DFT results

revPBE+D3(BJ) predicts that a Ga-for-Si substitution (Ga$_\text{Si}$) (site 1 of 2) in 4H-SiC (1 in 16) (remark: doubtful: it includes the strain energy of another functional's geometry) has a ΔE$_{sub}$ of 2.73 eV.